Calculated properties

crystal & case & functional & remark & core-level Mo 3d5/2 binding energy (from the Fermi level, calibrated to one measured line) [eV] & core-level Mo 3d5/2 binding-energy shift (relative to the substrate's own line) [eV] \\
\hline
uncovered (110) face of molybdenum & surface Mo atom (bonded to H and 10 Mo; level with the adsorbate-free surface's top heavy atom; one of 2 alike) beside the adsorbed product of the step N2H4 → NHNH2* + H* (N2H4 dissociates at a bond to H), coverage 0.89 per nm² & PBEsol ΔSCF on r2SCAN+rVV10 geometries & the product may have lower forms & 227.66 & -0.23 \\